Calculated properties

When a 2D sheet of PdSe₆I₂ [P-1] (2 monolayers) is calculated with r2SCAN+D3(BJ), the directionally averaged hole effective mass (harmonic mean) is 1.084 m0.

When ScInCrWO₈ [P3m1] is calculated with vdW-DF-cx, the directionally averaged hole effective mass (harmonic mean) is 2.395 m0.